Computed values

With transition-state theory on optB88-vdW//r²SCAN+rVV10, we obtain for the reaction MoCl5 → MoCl4* + Cl* at a full inhibitor layer of pivalic acid (bound by tBuCOOH → C5H9O* + O* + ½ H2; 2.6 per nm²) on Mo(110) (clean surface) (1.54 nm² cell, gas at 10 Pa) (remark: not checked against measurements; from a constrained structure, not a true saddle; other bonds change too; the inhibitors move aside, over an unknown barrier; the top may be a constrained point on the way into the layer; with estimated vibrations) a log10(k_rev/s⁻¹) at 400 °C of 5.9.

With transition-state theory on optB88-vdW//r²SCAN+rVV10, we obtain for the reaction MoO2Cl2 → MoO2Cl2* (between the inhibitors) at a full inhibitor layer of acetylacetone (enol) (bound by Hacac → C5H7O2* + ½ H2; 3.4 per nm²), less one molecule per cell, on bare TiN(100) (1.78 nm² cell, gas at 10 Pa) (remark: not checked against measurements; from a constrained structure, not a true saddle; the top may be a constrained point on the way into the layer; with estimated vibrations) a log10(k_rev/s⁻¹) at 400 °C of -8.9 and a log10 of the probability of reaction per gas-surface collision at 400 °C of 0.0.

Calculations on the reaction HfCl4 → HfCl3* + Cl* on amorphous Al2O3 with a surface F density of 7.2 nm⁻² (1.11 nm² cell, gas at 10 Pa) with transition-state theory on optB88-vdW//r²SCAN+rVV10 (remark: r2SCAN+rVV10 missed its lab check on sticking probabilities; an unconfirmed saddle; one patch of a glass that a learned potential made; the slab has a lower form; with estimated vibrations) yield a log10(k_rev/s⁻¹) at 250 °C of 8.0.

Calculations on the reaction O-H* + Ru(tmm)(CO)3 → O-Ru(CO)3(tmm·H)* (Ru(tmm)(CO)3 = tricarbonyl(trimethylenemethane)ruthenium) at a full inhibitor layer of acetic acid (bound by AcOH + OH* → C2H3O2* + H2O; 5.7 per nm²), less one molecule per cell, on wz-CoO(0001) with 5.7 bridging OH nm⁻², as a model of the native oxide on cobalt (1.40 nm² cell, gas at 10 Pa) with transition-state theory on optB88-vdW//r²SCAN+rVV10 (remark: not checked against measurements; a higher saddle may lie on the way; an unconfirmed saddle; other bonds change too; this method nearly closes the oxide's gap; with estimated vibrations) yield a log10(k_rev/s⁻¹) at 250 °C of -3.7.

With transition-state theory on rev-vdW-DF2//r²SCAN+rVV10, we obtain for the reaction RuCp2 → C10H9Ru* + H* (by C-H scission; RuCp2 = bis(cyclopentadienyl)ruthenium) at a full inhibitor layer of (dimethylamino)trimethylsilane (bound by SiMe3(NMe2) → SiC5H14N* + ½ H2; 1.9 per nm²), less one molecule per cell, on Ru(0001) (clean surface) (1.57 nm² cell, gas at 10 Pa) (remark: not checked against measurements; other bonds change too; the inhibitors move aside, over an unknown barrier; with estimated vibrations) a log10(k_rev/s⁻¹) at 250 °C of 8.9 and a log10 of the probability of reaction per gas-surface collision at 250 °C of 0.0.

Calculations on the reaction Hf(MeCp)2Me(OMe) → Hf(MeCp)2(OMe)* + Me* (Hf(MeCp)2Me(OMe) = methoxo(methyl)bis(methylcyclopentadienyl)hafnium) at a full inhibitor layer of butylphosphonic acid (bound by BuPO3H2 → PC4H10O3* + ½ H2; 5.4 per nm²) on Cu(111) (clean surface) (1.48 nm² cell, gas at 10 Pa) with transition-state theory on r²SCAN+rVV10 (remark: not checked against measurements; a product has no bond to the surface, and might desorb; a surface atom is drawn up, over an unknown barrier; from a constrained structure, not a true saddle; the inhibitors move aside, over an unknown barrier; the top may be a constrained point on the way into the layer; with estimated vibrations) yield a log10(k_rev/s⁻¹) at 250 °C of 8.7.

With transition-state theory on HSE06-D3(BJ)//r²SCAN+rVV10, we obtain for the reaction [C5H7O2]* + Hf(OtBu)4 → OtBu* + [C5H7O2]Hf(OtBu)3* (Hf(OtBu)4 = tetrakis(tert-butoxo)hafnium) at a full inhibitor layer of acetylacetone (enol) (bound by Hacac + OH* → C5H7O2* + H2O; 3.3 per nm²) on a-HfO2 with a surface OH coverage of 6.7 per nm² (1.19 nm² cell, gas at 10 Pa) (remark: not checked against measurements; a higher saddle may lie on the way; a product has no bond to the surface, and might desorb; an unconfirmed saddle; one patch of a glass that a learned potential made; with estimated vibrations) a log10(k_rev/s⁻¹) at 250 °C of -20.5.

Calculations on the reaction Mo(CO)6 → Mo(CO)5* + CO* at a full inhibitor layer of butyltrihydroxysilane (bound by Si(nBu)(OH)3 → SiC4H11O3* + ½ H2; 5.4 per nm²), less one molecule per cell, on bare W(110) (1.48 nm² cell, gas at 10 Pa) with transition-state theory on optB88-vdW//r²SCAN+rVV10 (remark: not checked against measurements; from a constrained structure, not a true saddle; other bonds change too; the inhibitors move aside, over an unknown barrier; the reference layer relaxed to a lower form; with estimated vibrations) yield a log10(k_rev/s⁻¹) at 250 °C of 5.0.

Calculations on the reaction MoF6 → MoF5* + F* at a full inhibitor layer of trimethoxy(propyl)silane (bound by Si(nPr)(OMe)3 + H* → SiC5H13O2* + CH4O; 2.8 per nm²), less one molecule per cell, on amorphous SiO2 with 4.1 OH per nm² (1.45 nm² cell, gas at 10 Pa) with transition-state theory on rev-vdW-DF2//r²SCAN+rVV10 (remark: not checked against measurements; a product has no bond to the surface, and might desorb; an unconfirmed saddle; one patch of a glass that a learned potential made; the slab has a lower form; with estimated vibrations) yield a log10(k_rev/s⁻¹) at 400 °C of 1.1.

With transition-state theory on optB88-vdW//r²SCAN+rVV10, we obtain for the reaction MoCl4* + H2 → MoHCl3* + HCl on amorphous Si3N4 surface with 4.3 NH2 and 4.3 NH groups per nm² after MoCl5 reacts with N-H* to form N-MoCl4* and release HCl (1.16 nm² cell, gas at 10 Pa) (remark: not checked against measurements; its edge-sharing tetrahedra may be unusually reactive; one patch of a glass that a learned potential made; the adsorbed by-product has given its proton to another atom; the precursor's own reaction is doubtful; the slab has a lower form) a log10(k_rev/s⁻¹) at 250 °C of 10.8.

With transition-state theory on r²SCAN+rVV10, we obtain for the reaction Si-H* + MoOCl4 → Si-(MoOCl4·H)* on 4H-SiC(0001) slab with every top-layer silicon atom terminated by one hydrogen atom (0.98 nm² cell, gas at 10 Pa) (remark: this method missed its lab check on sticking probabilities; on the hexagonally stacked one of this polytype's two terraces) a log10(k_rev/s⁻¹) at 250 °C of -2.6.

Calculations on the reaction HfCp2Cl2 → Hf(C5H5)2Cl* + Cl* (HfCp2Cl2 = dichlorobis(cyclopentadienyl)hafnium) on hydroxylated ZrO2(-111) in the monoclinic phase, with 4.5 bridging OH/nm² (1.33 nm² cell, gas at 10 Pa) with transition-state theory on optB88-vdW//r²SCAN+rVV10 (remark: r2SCAN+rVV10 missed its lab check on sticking probabilities) yield a log10(k_rev/s⁻¹) at 250 °C of 8.4.

With transition-state theory on HSE06-D3(BJ)//r²SCAN+rVV10, we obtain for the reaction MoO2Br2 → MoO2Br* + Br* (with one of the surface's OH pulled off it and onto the Mo) on Cu2O(100) with 5.6 bridging OH/nm² (model of native copper oxide) (1.43 nm² cell, gas at 10 Pa) (remark: r2SCAN+rVV10 missed its lab check on sticking probabilities) a log10(k_rev/s⁻¹) at 250 °C of 0.8.